DFT results

Pt$_{5}$CdAs (space group P4/mmm)
functional: r2SCAN
V/N: 16.4 Å³ per atom

NpReB4 (space group Cmmm), no spin
functional: r2SCAN
density ρ: 12.88 g cm⁻³
energy of cohesion: 6.52 eV per atom
DOS at the Fermi level: 0.605 per eV per atom

vanadium(III) iodide (space group P6$_{3}$/mcm)
functional: r2SCAN+rVV10
V/N: 35.3 Å³ per atom

CeU2O7 (space group Imm2)
functional: r2SCAN+U
net magnetic moment μ: 0.20 μ_B/atom